Crystal  Space group  System  Functional  Density of states within about 0.2 eV of the Fermi level [states/eV per atom]
tetragonal Au2 Ga2 Y1(100) slab  No. 129  10.6 Å slab  optB86b-vdW  0.533